DFT results

formula; space group; theory; result
Ba2NiRhGa6; R-3m; r2SCAN meta-GGA; formation energy from the elements -0.53 eV/atom
ZnRhF5; C2/c; r2SCAN meta-GGA; electron effective mass 1.40 m_e
VH2Cl6; C2; r²SCAN+U+rVV10 shifted to the HSE06 gap; "static refractive index n(0) 1.78; optical dielectric constant 3.15; n at 589 nm 1.85; Δn (long-wavelength limit) 0.034; optical birefringence at 589 nm 0.011; photon energy hν at the 1 per micron onset of direct absorption 2.26 eV"
Sr2CuZn4Ga3; P-4m2; r2SCAN meta-GGA; DOS at EF 0.40 per eV per atom